First-principles data

| Formula | Symmetry | System | Method | Remark | Result |
|---|---|---|---|---|---|
| wurtzite GaN | - | interstitial nitrogen complexed with scandium on the gallium site (N_i–Sc_Ga), charge +2, spin 1/2, about Cs symmetry, nucleus: Ga with 4 N at 1.92 to 1.97 Å, 4.68 Å from the atom with the most spin, mean of 2 alike | PBEsol on HSE06 geometries | the isotropic part lacks core polarization | isotropic ⁶⁹Ga hyperfine coupling a 6.22 MHz; axial ⁶⁹Ga hyperfine coupling b (A∥ = a + 2b) 1.10 MHz |
| zinc blende SiGe | - | nickel on the silicon site (Ni_Si), an ordered alloy, charge +1, spin 1/2, about C3v symmetry, nucleus: Ni with 4 Ge at 2.31 to 2.35 Å, part of the defect and with the most spin | PBEsol on HSE06 geometries | transition-metal guests' couplings missed their lab check; sensitive to the k-mesh; rough, as it's sensitive to the k-mesh; the orbital term is left out, and may be large | axial ⁶¹Ni hyperfine coupling b (A∥ = a + 2b) -23.8 MHz |
| bare In0.5Ga0.5As(110) | - | etch step (*AsH)(*Cl)GaCl2 → the surface without it + GaCl3(g) (GaCl3 leaving; once the site has reacted with 3 HCl), 1.46 nm² cell | HSE06-D3(BJ)//r²SCAN+rVV10 | not checked against measurements; the alloy is an ordered stand-in | reaction energy (to the separated products) 1.79 eV |
| a-InGaZnO (In:Ga:Zn = 3:1:1) | - | metal with a share of the trapped electrons at interstitial H (charge -1; with two electrons trapped on metals) | r2SCAN | such values missed their lab check, which had only other elements; a learned potential made the glass; most sites may ionize in a larger cell; some sites aren't minima in HSE06; most sites include a lasting rearrangement of the glass; most sites are probably less stable than at charge +1 | size of the quadrupole coupling C_Q of ¹¹⁵In (mean over 38 sites where that is In) 271 MHz; size of the quadrupole coupling C_Q of ¹¹⁵In (lowest of 38 sites where that is In) 108 MHz; size of the quadrupole coupling C_Q of ¹¹⁵In (highest of 38 sites where that is In) 448 MHz; scatter (1σ) of the size of the quadrupole coupling C_Q of ¹¹⁵In (over 38 sites where that is In) 96 MHz; size of the quadrupole coupling C_Q of ¹¹⁵In (mean over the 13 sites where it's bonded to 3 O) 313 MHz; size of the quadrupole coupling C_Q of ¹¹⁵In (mean over the 16 sites where it's bonded to 4 O) 285 MHz |
| atomic Rh adsorbed on Si-terminated MnP-type RhSi(011) (axes b < a < c) precovered with 2.5 Cl per nm² | - | 1.58 nm² cell | optB88-vdW//rev-vdW-DF2 | the same calculation in rev-vdW-DF2 missed its lab check on clean surfaces | formation energy (against Rh(s)) 0.55 eV; change in adsorption energy from the clean surface (positive if weaker) -0.10 eV |
| theta-Al2O3 | C2/m | vacancy of O, on the O site with 3 Al neighbours at a mean 1.83 Å, net spin 0 μB at charge +2 and 1 μB at charge +1 | HISS | one charge is never the lowest (negative U) | mass-weighted displacement ΔQ between the charge states (+2/+1) 6.36 amu^½ Å; largest displacement of an atom between the charge states (+2/+1) 1.12 Å |
| γ-InSe (R3m) doped with As on 3.12% of the Se sites (5.3×10²⁰ cm⁻³) | - | bulk layered, fixed cell of the undoped crystal (r2SCAN+rVV10), periodic neutral dopants, lower-half site (along z) with 3 In nearest neighbors, 3m site, SOC excluded | r²SCAN on r²SCAN+rVV10 geometries | not checked against measurements; another form is close in energy, and other methods may prefer it | shift of the valence band edge on doping (aligned at the host's cores) 0.133 eV; spectral weight kept by the valence band edge 90 %; share of the valence band edge on As 7.7 %; shift of the conduction band edge on doping (aligned at the host's cores) 0.055 eV; spectral weight kept by the conduction band edge 99 %; share of the conduction band edge on As 1.1 % |
| hydroxylated monoclinic HfO2(001), with 7.6 bridging OH per nm², then modified (added HF: 5.7 per nm²) | - | recoil ejection of HfF from the surface, kick along the outward normal to the group HfF as a whole, which has 5 Hf-O and 1 Hf-F bonds to the surface and whose Hf lies 1.93 Å below the highest atom, 1.06 nm² cell at 0 K | r²SCAN molecular dynamics | not checked against measurements; may be off, as the trajectory didn't conserve energy well; it's so stretched that it may come apart | outward kinetic energy left to the HfF2(OH)2(OH2) once it has escaped (estimated after a recoil of 13.02 eV) 0.11 eV |
| HF2⁻-mediated Si–N bond scission in the SiCN model cluster SiF3-NHCH3 in water | - | 3 additional explicit water molecules, 1 M etchant, associative mechanism | ωB97M-V/SMD//B3LYP-D4 | this method missed its lab check | electronic energy of the reactant complex relative to the separated reactants -27.7 kJ/mol; electronic energy of the first intermediate relative to the separated reactants (adduct) -87.5 kJ/mol; electronic energy of the second transition state relative to the separated reactants (2 H transfers) -69.4 kJ/mol; electronic energy of the second intermediate relative to the separated reactants (adduct) -122.7 kJ/mol; electronic energy of the third transition state relative to the separated reactants (Si-F forms) -107.2 kJ/mol; electronic energy of the third intermediate relative to the separated reactants (adduct) -200.1 kJ/mol |
| reaction Co(iPr-amd)2* → Co(CH3CH(CH3)NC(CH2)NCH(CH3)CH3)(iPr-amd)* + H* on Si-terminated CoSi2(111) precovered with 6.1 Co per nm² | - | 1.49 nm² cell, iPr-amd: N,N'-diisopropylacetamidinate | optB88-vdW//rev-vdW-DF2 | the same calculation in rev-vdW-DF2 missed its lab check on clean surfaces' barriers; the program warned about an electronic state; the clean surface was searched harder than the layer; it binds differently on the clean surface | energy of the transition state less that on the clean surface, both relative to the gas -1.14 eV |
| slab of Al0.25Ga0.75N with Si3N4-covered polar faces | - | N dangling bond (backed by two Si and one Ga) (charge -1; 1.1 Å into the amorphous Si3N4 from the interface at the metal face (0001) of Al0.25Ga0.75N; nearest its centre are N at 0.0 Å, Si at 1.7 Å and Si at 1.7 Å) in a stack | PBEsol on HSE06 geometries | atoms' shifts narrowly missed their lab check; one small model of the interface | initial-state N 1s binding-energy shift caused by the defect (one atom 0.0 Å from the defect's centre) -1.91 eV; initial-state Si 2p binding-energy shift caused by the defect (one atom 1.7 Å from the defect's centre, the lower in value of 2 sorts there) -0.86 eV; initial-state Si 2p binding-energy shift caused by the defect (one atom 1.7 Å from the defect's centre, the higher in value of 2 sorts there) -0.78 eV; initial-state Ga 2p binding-energy shift caused by the defect (one atom 1.9 Å from the defect's centre) -0.74 eV; initial-state N 1s binding-energy shift caused by the defect (one atom 2.8 Å from the defect's centre, the 3rd highest in value of 3 sorts there) -0.75 eV; initial-state N 1s binding-energy shift caused by the defect (mean over 2 atoms 2.8 Å from the defect's centre, the 2nd highest in value of 3 sorts there) -0.60 eV |
| hexagonal NbSi2 | P6_222, no. 180 | vanadium on the niobium site, Δμ_i ≤ 0 and vacancy E_f ≥ 0 as the only bounds on the rich limits, no limits from other compounds | r2SCAN | not checked against measurements | solution energy (Nb-rich, V from bulk V) 0.51 eV; solution energy (Si-rich, V from bulk V) -1.09 eV |